[r2SCAN+rVV10] (2 1 1)-oriented cubic ZrRh3B surface (No. 221): γ_surf = 2.71 J m-2
[DFT-r2SCAN] (0 1 0)-oriented triclinic Ca16MnSi7O32 surface (No. 1): γ_surf = 0.94 J m-2
[DFT-r2SCAN] (1 1 0)-oriented orthorhombic CuCdGaS3 surface (No. 20): γ_surf = 0.51 J m-2
[DFT-r2SCAN] NiAl2 (I4/mmm), (116) surface, no spin: γ_surf = 1.79 J m-2
[DFT-r2SCAN] Pd2Sn (Pnma), (013) surface: γ_surf = 1.11 J m-2
[r2SCAN+rVV10] NaSn4Se5 (I4/m), (310) surface: γ_surf = 0.32 J m-2
[DFT-r2SCAN] (2 1 3)-oriented tetragonal Fe4CoSiB2 surface (No. 140): γ_surf = 2.29 J m-2
[DFT-r2SCAN] (1 0 2)-oriented orthorhombic TbCu3Te3 surface (No. 58): γ_surf = 0.41 J m-2
[DFT-r2SCAN] (1 1 0)-oriented tetragonal Ag4In3 surface (No. 139): γ_surf = 0.47 J m-2
[DFT-r2SCAN] (2 1 0)-oriented cubic Y3MgN surface (No. 221): γ_surf = 1.30 J m-2
[DFT-r2SCAN] (0 1 0)-oriented orthorhombic ZnPdP2O7 surface (No. 74) (remark: may be polar): γ_surf = 1.84 J m-2
[r2SCAN+rVV10] (1 -1 0)-oriented triclinic KAg2BiS3 surface (No. 2): γ_surf = 0.47 J m-2